{"formula": "orthorhombic Sb₂SeS₂", "sg": "Pnma", "xc": "r²SCAN+rVV10", "n-type DOS effective mass [m0]": 0.81, "CB effective density of states at 300 K [per cm³]": 1.8e+19, "E_CB2 − E_CB1 [eV]": 0.00, "hole mass [m0]": 0.18, "hole DOS effective mass [m0]": 0.41, "valence band effective density of states Nv at 300 K [per cm³]": 6.5e+18}
{"formula": "Zr6NbZn", "sg": "Fmmm", "xc": "r2SCAN", "spectral reflectance R(λ) at 450 nm [%]": 56, "spectral reflectance R(λ) at 550 nm [%]": 60, "spectral reflectance R(λ) at 633 nm [%]": 63, "spectral reflectance R(λ) at 650 nm [%]": 64}
{"formula": "tetragonal ZnPt₂TiLa", "sg": "I-4m2", "xc": "r2SCAN", "stiffness coefficient c11 [GPa]": 143, "stiffness coefficient c12 [GPa]": 112, "stiffness coefficient c13 [GPa]": 108, "stiffness coefficient c33 [GPa]": 176, "stiffness coefficient c44 [GPa]": 17.7, "stiffness coefficient c66 [GPa]": 35.1}
{"formula": "orthorhombic Ga₄CuCa", "sg": "Cmcm", "xc": "r2SCAN", "remark": "metallic, and in good metals electrons carry most of the heat", "K/G": 1.73, "longitudinal speed of sound [km s⁻¹]": 4.52, "transverse sound velocity [km s⁻¹]": 2.58, "average elastic wave velocity vm [km s⁻¹]": 2.87, "θD [K]": 328, "glass limit of κ_lat [W/(m·K)]": 0.79}